{"compound": "ZrTiPt2Si2", "space_group": "R3m", "system": "neutral Pt vacancy (next to 4 Si, 1 Ti and 3 Zr), 24-atom cell, from the pure elements", "method": "r²SCAN", "formation enthalpy [eV]": 2.84}
{"compound": "Sr3Al3SiGeNbO14", "space_group": "P3", "method": "r²SCAN", "heat of formation [eV/atom]": -3.16}
{"compound": "SiSTe", "space_group": "P21/c", "method": "r2SCAN+D3(BJ)", "CBM effective mass [m_0]": 0.82}
{"compound": "strontium peroxide (SrO2)", "space_group": "Cmcm", "system": "(100) facet, 10.3-Å-thick slab", "method": "EV93", "ionization potential [eV]": 3.49}
{"compound": "V5Pt4Ni(101) surface", "space_group": "P4/mmm", "system": "10.5-Å-thick slab", "method": "PET-OMat-S (machine-learned potential)", "surface energy [J/m^2]": 2.46}
{"compound": "Hf3Ir2PdZnIn2", "space_group": "Amm2", "method": "WC", "remark": "doubtful: it includes the strain energy of another functional's geometry", "heat of formation [eV/atom]": -0.67}
{"compound": "La2Ni3AlGe4", "space_group": "P-4m2", "system": "Ga substituting for Ge (site 1 of 3), 25% Ga", "method": "r2SCAN+rVV10", "electronic density of states near the Fermi level (within about 0.4 eV) [states/eV per atom]": 0.438}
{"compound": "CaYPt2", "system": "(110)-cut slab, ca. 10 Å thick, in the ordered crystal's own setting, outermost Ca sites occupied by Ba", "method": "HSE", "work function φ [eV]": 2.52}
{"compound": "AgCrO3F", "space_group": "C2/m", "system": "nitrogen dopant on an oxygen site (NO) (1-fold site), with 8.33% nitrogen", "method": "HSE06+D3(BJ)", "theoretical occupied-unoccupied gap [eV]": 1.450, "M_tot per cell [μ_B]": 1, "largest on-site spin moment [μ_B]": 0.513}
{"compound": "Ir6SnGe", "space_group": "I-42m", "method": "r²SCAN", "electronic density of states near the Fermi level (within about 0.4 eV) [states/eV per atom]": 0.638}
{"compound": "GaAlNAs", "space_group": "P2221", "system": "antimony dopant on an arsenic site (SbAs), 1 out of 8", "method": "MS-PBEl", "remark": "doubtful: it includes the strain energy of another functional's geometry", "substitutional energy [eV]": 1.59}
{"compound": "aluminum (Al)", "space_group": "P4132", "system": "(001) facet, 8.7-Å-thick slab", "observed": "Al (Fm-3m): mean surface energy = 0.98 J/m²", "method": "GGA-PBEsol", "surface energy [J/m^2]": 1.01}
{"compound": "Ta12RhAuSb2", "space_group": "Pmm2", "method": "r²SCAN", "electronic density of states near the Fermi level (within about 0.4 eV) [states/eV per atom]": 0.761, "ΔE_mix vs. P-4m2 Ta6RhSb and P-4m2 Ta6AuSb [meV/atom]": -2.664}
{"compound": "NbW(010) surface", "space_group": "Cmmm", "system": "6.8-Å-thick slab", "method": "WC", "remark": "doubtful: it includes the strain energy of another functional's geometry", "surface energy [J/m^2]": 3.03}
{"compound": "Sc2VRh5B2", "space_group": "P4/mbm", "system": "molybdenum dopant on a vanadium site (Mo_V), 1 out of 4", "method": "r2SCAN+rVV10", "electronic density of states near the Fermi level (within about 0.4 eV) [states/eV per atom]": 0.417, "spin polarisation in the vicinity of the Fermi level [%]": 28.13, "M_tot per cell [μ_B]": 5.768, "largest on-site spin moment [μ_B]": 1.646}
{"compound": "Ba5Cr5O14", "space_group": "P-3m1", "method": "HSE", "remark": "not the ground state; doubtful: it includes the strain energy of another functional's geometry", "heat of formation [eV/atom]": -2.54}